Computed values

At the r2SCAN level, Gd3As2Te (P-3m1) shows an enthalpy of formation of -1.75 eV per atom.

At the r2SCAN level, Sc$_{2}$SiSe (R-3m, no. 166) shows an enthalpy of formation of -1.32 eV per atom.